Calculated properties

| crystal | system | theory | remark | result |
|---|---|---|---|---|
| bare (010) surface of β-Ga₂O₃ | band of the torsion of CH3 bonded to Si (mixed with the rock of CH3 bonded to Si; one mode per cell) at the reacting site after the step SiMe3(NMe2) → SiMe3* + NMe2*, 1.4 nm² cell | r2SCAN+rVV10 | the product may have lower forms; less sure, as it couples to atoms that were held | share of the assigned vibration in the band 42 % |
| Al vacancy near the interface of pseudomorphic Al₀.₂₅Ga₀.₇₅N on GaN(0001) | 1.6 Å into the Al0.25Ga0.75N from interface 1, the Ga face, (0001), of GaN against Al0.25Ga0.75N, at a site bonded to 4 N, Fermi level at the VBM of GaN, against fcc Al | HISS | one site in one model; the defect moves or rebonds away from this site; a hybrid's energy for a metal is a doubtful reference; not checked against measurements | formation energy, charge state +4 6.16 eV; formation energy, charge state +3 6.63 eV; formation energy, charge state +2 8.23 eV |
| Si₀.₅Ge₀.₅(100) 2×1 with a single Cl bonded to each dimer atom | etch step (*Si)2SiCl2 + Cl(g) → (*Si)SiCl3 + *Si• (Cl• breaking the Si-Si back bond; once the site has reacted with 1 Cl2), at a site where one Si atom starts bonded to Cl at 2.04, Cl at 2.06, Si at 2.33, Si at 2.34 Å, 1.22 nm² cell | r2SCAN+rVV10 | not checked against measurements; includes the strain of a crowded layer; one random arrangement of the alloy; the path was followed in a higher electronic state; without the halogen atom's spin-orbit coupling | energy of the product relative to the separated reactants -2.29 eV |
| Zn(C₂H₅)₂* → Zn(C₂H₅)* + C₂H₅* on Ir(111) with 4.8 C₂H₅/nm² preadsorbed | 1.03 nm² cell | harmonic transition-state theory on rev-vdW-DF2 | this method missed its lab check on clean surfaces' barriers; it may split as it lands; may be too fast, as any rise to the separated fragments isn't counted | log10 of the forward rate constant in s⁻¹ at 200 °C 11.6; log10 of the forward rate constant in s⁻¹ at 300 °C 11.7; log10 of the forward rate constant in s⁻¹ at 400 °C 11.8 |
| EtOH adsorbed on bare monoclinic ZrO2(001) | coverage 0.93 per nm², reacted: split into C2H5O (on Zr) and H (on O), 1 O-H bond opened | r2SCAN+rVV10 | the surface is metastable, as it has a lower form; other products may be lower | reactive adsorption energy relative to the gas-phase molecule (negative = exothermic) -2.70 eV |
| Hf0.5Zr0.5O2/SiO2 on Si(001) | Hf atom (bonded to 5 O at 1.91 to 2.21 Å and 1 H at 2.35 Å; bonded to the added H; 2.9 Å into the amorphous Hf0.5Zr0.5O2 from the SiO2/Hf0.5Zr0.5O2 interface nearest the channel's lower face) at interstitial H (charge -1; 4.7 Å into the amorphous Hf0.5Zr0.5O2 from the SiO2/Hf0.5Zr0.5O2 interface nearest the channel's lower face) in a stack | PBEsol ΔSCF on HSE06 geometries | atoms' shifts narrowly missed their lab check; one small model of the interface; without the defect, a final state kept from drawing electrons into an empty level; a final state kept from drawing electrons into an empty level; the frozen core made Hf's shifts 21% too large in test molecules | Hf 4f CLS vs. the same atom with the defect absent -0.09 eV; Hf 4f core-level shift in the initial-state approximation, with respect to the same atom in the absence of the defect -0.03 eV; final-state component of the Hf 4f CLS vs. the same atom in the defect-free cell -0.06 eV |
| amorphous oxide of Ga and Zn in the atomic ratio 1:1 | H atom (of a hydroxyl; nearest O at 0.986 and 1.77 Å; its O has Ga at 1.86 Å (which has 4 O), Zn at 2.02 Å (4 O)) at interstitial H (charge +1; as a hydroxyl; nearest metals Ga at 2.3 Å, Ga at 2.3 Å, Zn at 2.4 Å, Ga at 2.7 Å and Zn at 3.0 Å) | r2SCAN | such values missed their lab check, which had only other elements; a learned potential made the glass; includes a lasting rearrangement of the glass | ²H quadrupolar coupling constant (C_Q) 0.223 MHz; asymmetry parameter η of the electric field gradient tensor 0.11 |
| ferroelectric orthorhombic HfO₂ | yttrium at the hafnium position (Y_Hf), charge +1, spin 1, about C1 symmetry, nucleus: Y with 7 O at 2.14 to 2.41 Å, part of the defect, 4.63 Å from the atom with the most spin | DD-PBE0 on HSE06 geometries | a lower, rearranged state exists; the defect's images may have set the spin's place; the electron may be partly the host's own | spin density integrated over the atom's Voronoi cell 0.003 electrons |
| thermal ALD of Ru on Ru(10-15) using Ru(DMPD)2 and O₃ | doses: 10 Pa for 2 s then 100 Pa for 10 s, with 5 s purges, dmpd: 2,4-dimethylpentadienyl | a mean-field microkinetic model on RPBE//rev-vdW-DF2 (worse than guessing on published processes) | this model missed its lab check; every site acts as a step edge in the model; the precursor already loosens a ligand as it lands; the model has no sink for the precursor's carbon, so any that stays limits growth; saturation is unsure, as dense layers rebuild the surface; etching; that may be false, as this functional puts deposition too far uphill; the outcome rests on a by-product's vapour pressure, which is very unsure; etching may be this functional's error | net Ru GPC at 400 °C -22000 atoms/nm² |
| Pca2_1 HfO₂ (100) slab in vacuum (6 cation layers) | polar axis c, 1×2 cell, bare, doped with 2 Sc for Hf and 1 O vacancy per 51 Å² cell, dopants in the second cation layer | r2SCAN on r2SCAN+rVV10 geometries | the same calculation in r2SCAN+rVV10 missed its lab check; the doped film is only metastable with the dopants in the middle; includes a rearrangement of a face with the dopants in the middle | Sc segregation energy relative to the central layer of the film, negative for favorable segregation -0.130 eV per Sc |
| Ruddlesden-Popper Sr₄Ti₃O₁₀ with 2 Sr replaced by Ba per 2 formula units | lowest arrangement found, stress-free, space group Cm, the ideal Ruddlesden-Popper cell's axes a ≤ b | PBEsol | not checked against measurements; functionals disagree on whether it's polar; includes local shifts around the defects | average polar displacement of Ti along a 0.021 Å; average polar shift of Ti in the b direction 0.021 Å; average polar displacement of Ti along c 0.004 Å |
| near-interface Ge dangling bond backed by three Ge, HfO₂ on Ge(001) | 0.7 Å into the Ge from interface 2, the lower (001) face of Ge against HfO2, total charge 0, reaction: Ge• + HF → Ge-F + H | HISS | one path at one site in one model; the released atom ends up bonded, not free; an end point may not be fully relaxed; not checked against measurements | initial-state energy, EIS, with the lone neutral dangling bond and HF in the gas phase as the energy zero -0.64 eV; transition-state energy, ETS, with the bare neutral dangling bond and HF in the gas phase as the energy zero -0.50 eV |
| solid Ga(CH2SiMe3)3 (CH2SiMe3 has SMILES C[Si](C)(C)[CH2-]) | molecular crystal, space group P-1, 2 formula units per primitive cell, hypothetical packing copied from the In analogue | PBE0-D4//rev-vdW-DF2 | the same calculation in rev-vdW-DF2 missed its lab check on differences between like compounds; melting and decomposition are ignored; this method overstates metal-organics' vapor pressures, on average over tenfold | log10 VP (Pa, 0 °C) 1.7; log10 VP (Pa, 25 °C) 3.2; log10 VP (Pa, 50 °C) 4.5; log10 VP (Pa, 100 °C) 6.5; temperature for a sublimation pressure of 1 Torr 280 K |
| reduced-density amorphous InGaZnO₄ (ρ = 4.75 g cm⁻³) | O atom (neighbours Ga at 1.77 Å (which has 4 O), Zn at 1.94 Å (4 O), Zn at 1.96 Å (3 O)), defect-free, quenched sample 7, 1 eV broadening, energy scale calibrated to ZnO's measured peak | r2SCAN with half a core hole | not checked against measurements; a learned potential made the glass | oxygen K-edge photoabsorption cross section at peak 1 of 3 0.85 Mb; O K-edge absorption cross section at the 2nd of 3 peaks 1.04 Mb; O K-edge NEXAFS cross section at the 3rd of 3 maxima 1.03 Mb |
| entrance-channel complex of the gas-phase Mo(NH₂)₂F₄ + NH₃ → Mo(NH₂)₃F₃ + HF protolysis | singlet | ωB97M-V//ωB97X-D3(BJ) | not checked against measurements | H − H(separated reactants) at 298 K -63.4 kJ/mol |
| Si₃H₈(ads) → SiH₃SiHSiH₃(ads) + H(ads) on acac-precovered (1.9 nm⁻²) Ni/Si-terminated NiSi(111) | 1.54 nm² cell, acac: acetylacetonate | RPBE//rev-vdW-DF2 | - | reverse activation barrier from the separately adsorbed products 1.21 eV |